When monoclinic BaSrLaTaO6 (space group Cm) ([001] axis strained uniaxially by +1.5%) is calculated with MACE-MPA-0 (machine-learned potential), the volume is 16.2 Å³ per atom.
When LiZr2Mo (space group P4/mmm) is calculated with TM (remark: doubtful: it relaxed to a cell whose proportions differ from the given one's by over 8%), the volume is 19.0 Å³ per atom.
When orthorhombic MoRu4Al3 (space group Fmmm) is calculated with GGA-PBEsol (remark: doubtful: it relaxed to a cell whose proportions differ from the given one's by over 8%), the volume is 13.5 Å³ per atom.
When monoclinic TiAsO4F (space group C2/m) is calculated with GGA-PBEsol, the volume is 13.8 Å³ per atom.
When trigonal LaLuAl2O6 (space group P-3m1) is calculated with MACE-MPA-0 (machine-learned potential), the volume is 12.5 Å³ per atom.
We ran HSE06 on hexagonal CsNbS2 (space group P-6m2) and found that its volume is 22.2 Å³ per atom.
We ran GGA-PBEsol on RuRhNiIr (space group Cmm2) and found that its volume is 13.3 Å³ per atom.
When Rb4BeAsP (space group R3m) is calculated with GGA-PBEsol, the volume is 36.1 Å³ per atom.